Formula & Space group & Method & Result \\
\hline
Ac₂CuP₂O & #12 & r2SCAN & electron effective mass along a direction 3° from [100] 0.22 mₑ; electron effective mass along b 0.45 mₑ; effective electron mass at 3° to the ab-plane normal 1.1 mₑ \\
SbAtBr₂ & #12 & r2SCAN+rVV10 & electron effective mass m* along a direction tilted 6° from the reciprocal axis a* 0.38 mₑ; electron effective mass along b 0.41 mₑ; effective mass m_n* for electrons 6° away from the c axis 1.2 mₑ \\
Ba₂TeSe₂ & #139 & r2SCAN+rVV10 & conduction-band effective mass parallel to the ab plane 1.2 mₑ; electron effective mass along c 0.19 mₑ \\
molybdenum(IV) telluride & #186 & r2SCAN+rVV10 & conduction-band effective mass parallel to the ab plane 0.68 mₑ; electron effective mass along c 0.67 mₑ \\
CsVHP₃O₁₀ & #15 & r2SCAN+U & electron effective mass along b 34 mₑ; electron effective mass along c 42 mₑ \\
Tl₂CdFeF₆ & #71 & r2SCAN+U & electron effective mass along c 0.53 mₑ; a-axis electron effective mass 0.58 mₑ; electron effective mass along b 0.59 mₑ \\
Li₈N₂Se & #109 & r2SCAN & conduction-band effective mass parallel to the ab plane 0.38 mₑ; electron effective mass along c 0.37 mₑ \\
Na₃Cd₂RuO₆ & #12 & r2SCAN & electron effective mass along b 1.2 mₑ; a-axis electron effective mass 3.5 mₑ \\
NaLiNH & #62 & r2SCAN & a-axis electron effective mass 0.30 mₑ; electron effective mass along b 0.35 mₑ; electron effective mass along c 0.62 mₑ \\
LiAgIn₂S₄ & #121 & r2SCAN & conduction-band effective mass parallel to the ab plane 0.23 mₑ; electron effective mass along c 0.25 mₑ \\